Calculated properties

the transition state of the second step of aqueous silicon–nitrogen bond cleavage by OH⁻ in the silicon nitride model compound Si(OH)3–NH2 (2 further explicit waters, etchant at 1 mol/L, associative path; at this point: H transfer) was studied in B3LYP-D4/C-PCM, where its interatomic distance r(Si-N) for the bond to the departing group equals 1.871 Å and its absolute value of the imaginary frequency equals 1003 cm^-1.
Within rev-vdW-DF2, SiCl3F* → SiCl3* + F* on Co/Si-terminated CoSi2(110) (remark: not checked against measurements) is found to have a reaction energy with each species adsorbed separately of -0.61 eV.
An O atom (bonded to C, and to Cu of the surface; accepting an H bond from O) of intact adsorbed acetylacetone (enol) on clean Cu2O(111) (θ = 0.81 nm⁻²) was studied in r²SCAN ΔSCF on r²SCAN+rVV10 geometries (remark: not checked against measurements; another termination may be more stable; the surface is metastable, as it has a lower form; includes a rearrangement of the slab; less sure, as electrons probably drifted into a level that the hole pulls down), where its O 1s core-electron binding energy (CEBE) shift referenced to O attached to C in an isolated Hacac molecule equals 0.29 eV and its final-state part of the O 1s core-level shift relative to O bonded to C in gas-phase Hacac equals -1.83 eV.
Within HSE06 on r²SCAN+rVV10 geometries, tetragonal (P42/nmc) HfO2 with Al on 6.25% of the cation sites and Mo on 3.12% of the cation sites (stress-free, one quasi-random Hf29Al2MoO64 cell) (remark: not checked against measurements; the tetragonal cell is distorted, and is tetragonal only on average) is found to have a calculated band gap Eg (counting any defect levels) of 3.64 eV.
one Rh dopant at a first-layer Ru lattice site of the Ru(0001) slab was studied in rev-vdW-DF2 (remark: this method missed its lab check on pure metals), where its E_sub (Rh replacing Ru, solid Rh and Ru as references) equals -0.28 eV and its energy change on moving the impurity to this site from an equivalent site 4.2 Å below the surface equals -0.23 eV.
Within r²SCAN with a full core hole, an O atom (neighbours Ga at 1.82 Å (which has 4 O), Ga at 1.94 Å (4 O), Ga at 1.95 Å (4 O); 1.69 Å from the defect) at an O vacancy (charge +2; the missing O was bonded to 2 Ga and 1 Zn; nearest metals Ga at 1.9 Å, Ga at 2.1 Å, Zn at 2.5 Å, Ga at 3.4 Å and Ga at 3.5 Å) in amorphous Ga-Zn oxide (Ga:Zn = 2:1) (1 eV broadening, energy scale calibrated to ZnO's measured peak) (remark: such values missed their lab check; a learned potential made the glass) is found to have an onset energy of the oxygen K-edge NEXAFS spectrum at the 0.25 Mb level of 533.09 eV, an E_centroid (O K-edge XAS, 528–548 eV) of 538.64 eV, an oxygen K-edge absorption peak energy (1st of 3 peaks) of 534.4 eV, an O K-edge absorption peak energy (2nd of 3 peaks) of 537.2 eV and an energy position of peak 3 of 3 in the O K-edge absorption spectrum of 540.5 eV.
The etch step (*NH)2(*O)Si(OH) + HF(g) + H2O(g) → (*NH)2SiF(OH) + *OH + H2O(g) (HF breaking the Si-O back bond, with H2O as the proton's relay) on amorphous Si2N2O with 1.7 NH2, 3.4 OH and 3.4 NH per nm² (at the Si that starts bonded to O at 1.62, O at 1.66, N at 1.70 and N at 1.73 Å, whose 1.66 Å bond breaks, 1.18 nm² cell) was studied in RPBE//r²SCAN+rVV10 (remark: not checked against measurements; its edge-sharing tetrahedra may be unusually reactive; one patch of a glass that a learned potential made; one site of one small amorphous model; the surface is metastable, as it has a lower form), where its overall reaction energy (isolated reactants to isolated products) equals -0.54 eV, its E(adsorbed products) − E(separated reactants) equals -0.64 eV and its E_des of the gaseous product equals 0.10 eV.
Within PBEsol ΔSCF on r²SCAN+rVV10 geometries, a C atom (in C2H5; bonded to 2 H and C, and to 2 Cu of the surface) of the adsorbed product of the step ZnEt2 → ZnEt* + Et* on uncovered (110) face of copper (θ = 0.93 nm⁻²) (remark: its lab check passed, but had no case like this; the product may have lower forms) is found to have an EB(C 1s) (EF = 0, calibrated to one experimental line) of 283.59 eV.
Within r²SCAN, vacancy-assisted potassium migration in hexagonal TaSi2 (P6222) (on the Si sublattice, in a pair with one Si vacancy) is found to have a potassium Bader net charge in the minimum-energy state of 0.49 e, a magnetic moment of the potassium atom in the minimum-energy configuration of 0 Bohr magnetons, a ground-state relaxation volume of 9.8 Å^3, a nearest potassium-tantalum separation in the lowest-energy state of 2.57 Å and a nearest potassium-silicon separation in the lowest-energy state of 2.78 Å.
the gas-phase protolysis MoO2(acac)2 + HCl → MoO2(acac)Cl + Hacac (Hacac: acetylacetone (enol), acac: acetylacetonate) was studied in ωB97M-V//ωB97X-D3(BJ) (remark: this method missed its lab check on transition metals' reaction enthalpies), where its heat of reaction ΔH at 298 K equals 16.1 kJ/mol, its reaction free energy ΔG at 100 °C and 1 bar equals -4.6 kJ/mol, its reaction free energy ΔG at 200 °C and 1 bar equals -10.3 kJ/mol, its reaction free energy ΔG at 300 °C and 1 bar equals -15.9 kJ/mol and its reaction free energy ΔG at 400 °C and 1 bar equals -21.3 kJ/mol.
Within r²SCAN, a Zn atom (bonded to 4 O; 2.81 Å from the defect) at interstitial H (charge +1; as a hydroxyl; nearest metals Ga at 2.4 Å, In at 2.6 Å, In at 2.7 Å, Zn at 2.8 Å and In at 3.0 Å) in a-In–Ga–Zn–O with cation ratio In:Ga:Zn = 3:1:1 (remark: such values missed their lab check; a learned potential made the glass) is found to have a QCC C_Q for Zn-67 of 11.8 MHz and a η (EFG) of 0.75.
An O atom (bonded to 3 Al at 1.71 to 1.86 Å; 5.0 Å from the defect's centre; 5.1 Å into the amorphous Al2O3 from the interface at the Ga face (0001) of Al0.25Ga0.75N) at an O vacancy (charge 0; 3.6 Å into the amorphous Al2O3 from the interface at the Ga face (0001) of Al0.25Ga0.75N) in a stack of Al0.25Ga0.75N(0001)–Al2O3 interface structure was studied in PBEsol ΔSCF on HSE06 geometries (remark: atoms' shifts narrowly missed their lab check; one small model of the interface; the glass has partly ordered), where its O 1s BE shift (reference: mean peak position inside the amorphous Al2O3, defect absent) equals -0.43 eV, its initial-state component of the O 1s binding-energy shift, referenced to the average peak position inside the pristine a-Al2O3 equals -0.67 eV and its O 1s CLS, screening part (ref. mean line inside defect-free a-Al2O3) equals 0.24 eV.
Within RPBE on rescaled r²SCAN geometries, a freestanding NW (wire axis ∥ [100], D = 0.83 nm) of cubic Al2Au (Fm-3m) (longitudinal transport at 300 K, one 18-atom Al12Au6 unit per period) (remark: not checked against measurements) is found to have a ballistic conductance Gb with EF shifted by -0.2 eV of 3.54 G₀, a ballistic conductance Gb with EF shifted by -0.1 eV of 3.80 G₀, a ballistic conductance Gb with EF shifted by +0.1 eV of 4.98 G₀ and a ballistic conductance Gb with EF shifted by +0.2 eV of 5.60 G₀.
the dissociation of adsorbed MoOCl4 into adsorbed MoCl4 and O on CO-precovered Mo(110) (5.3 CO per nm²) (A = 1.12 nm²) was studied in harmonic transition-state theory on rev-vdW-DF2 (remark: this method missed its lab check on clean surfaces' barriers; a pose with a barely broken bond is lower; an adsorbed state may be short-lived; it may split as it lands; the saddle has no imaginary mode on a rigid slab; the layer rearranges into a higher form than its reference, and a lower one may exist; may be too fast, as any rise to the separated fragments isn't counted; further bonds break past the saddle), where its decadic logarithm of the forward rate coefficient in s⁻¹ at 200 °C equals 12.2, its decadic logarithm of the forward rate coefficient in s⁻¹ at 300 °C equals 12.2 and its decadic logarithm of the forward rate coefficient in s⁻¹ at 400 °C equals 12.2.
Within HSE, a nitrogen–vacancy defect pair (N_O–V_In) in bixbyite In2O3 (In site with 6 O ligands, mean bond length 2.19 Å, net spin moment 1 μB when the charge is +1 and 2 μB when it is 0, metastable geometry at charge +1) (remark: one charge is never the lowest (negative U); from an extrapolated curve; such barriers missed their lab check, and real ones can be far lower) is found to have an activation barrier for capture of an electron at charge +1, Marcus model of 0.08 eV.
A Zn atom (bonded to 4 O at 1.98 to 2.00 Å) in a-In–Ga–Zn–O with cation ratio In:Ga:Zn = 5:1:6 (pristine, quenched model 7) was studied in r²SCAN with semicore states (remark: such values missed their lab check; a learned potential made the glass), where its QCC C_Q for Zn-67 equals -13.2 MHz.
Within r²SCAN, an In atom (neighbours O at 2.03, 2.08, 2.22 and 2.22 Å; H at 1.82 Å; nearest metal Ga at 2.92 Å; 1.82 Å from the defect) at an O vacancy holding one H (charge +1; as H on metal; the missing O was bonded to 3 In and 1 Ga; nearest metals In at 2.0 Å, In at 2.1 Å, Ga at 2.4 Å, In at 2.6 Å and In at 3.8 Å) in indium gallium oxide (amorphous, 1 In per 1 Ga) (remark: not checked against measurements; a learned potential made the glass; without the cell's charged background, about 0.2 eV higher per unit of positive charge; with the core hole its sign may differ) is found to have an In 1s binding energy shift without final-state effects, relative to the In average in the defect-free film of 0.51 eV and an In 1s binding energy shift without final-state effects, relative to the same atom in the absence of the defect of 0.27 eV.
Within HISS, C on La's site in hexagonal La2O3 (P-3m1) (net spin 1 μB at charge +2 and 0 μB at charge +1) (remark: the same atoms are lower as another defect; such values missed their lab check) is found to have a vertical emission energy for recombination of a conduction band electron with the defect in charge state +2 of 3.37 eV.
Within HSE, interstitial H near the interface of amorphous La2O3 on amorphous HfO2 (3.8 Å into the amorphous HfO2 from interface 1, bonded to 1 O at charge +1, bonded to 2 Hf + 2 La at charge -1) (remark: one site in one model; its depth differs with its charge; this method missed its lab check) is found to have a U_eff (q = 0) of -3.90 eV.
An O atom (bonded to 2 In and 1 Ga at 1.84 to 2.06 Å) in indium gallium oxide (amorphous, 2 In per 1 Ga) (pristine, quenched model 6) was studied in r²SCAN with semicore states (remark: such values missed their lab check; a learned potential made the glass), where its ¹⁷O QCC (C_Q) equals 4.93 MHz.
Within binary-encounter-Bethe (BEB) theory on G0W0 levels//ωB97X-D3(BJ), gaseous BMe2(NEt2) (name: (diethylamino)dimethylborane) (remark: not checked against measurements) is found to have a total electron-impact ionization cross section at 70 eV of 22.7 Å², a total electron-impact ionization cross section at 100 eV of 22.0 Å², a total electron-impact ionization cross section at 200 eV of 17.3 Å², a total electron-impact ionization cross section at 500 eV of 10.0 Å² and a total electron-impact ionization cross section at 1000 eV of 6.06 Å².
A gold substitutional on gallium in zinc-blende GaAs (F-43m) (ground-state configuration in each charge state) was studied in HSE, where its charge-state -2 relaxation volume, Fermi level pinned to the valence band edge equals 6.1 Å^3, its relaxation volume ΔV_rel of the -2 charge state, Fermi energy at the conduction band edge equals -31.4 Å^3, its change in formation energy per unit tensile biaxial strain in the (001) plane for charge state -2 with the Fermi level at the valence band maximum equals -32 meV/% and its slope of defect formation energy vs. tensile strain, uniaxial stress along [110], charge -2, Fermi level at the valence band edge equals -16 meV/%.
Within HSE06 on r²SCAN geometries, an O atom (neighbours Ga at 1.89 Å (which has 4 O), In at 2.25 Å (5 O), In at 2.35 Å (6 O), In at 2.36 Å (5 O); 2.48 Å from the defect) at an O vacancy holding one H (charge +1; as H on metal; the missing O was bonded to 4 In; nearest metals In at 2.0 Å, In at 2.2 Å, In at 2.2 Å, In at 2.3 Å and Ga at 3.3 Å) in amorphous In-Ga-Zn oxide (In:Ga:Zn = 3:2:1) (remark: such values missed their lab check; a learned potential made the glass) is found to have a ¹⁷O QCC (C_Q) of -2.44 MHz and a η (EFG) of 0.54.
Within r²SCAN-D4//ωB97X-D3(BJ), the gas-phase protolysis RhCp(CO)2 + HBr → RhBr(CO)2 + CpH (remark: the same calculation in ωB97M-V missed its lab check on transition metals' reaction enthalpies) is found to have a heat of reaction ΔH at 298 K of 81.9 kJ/mol.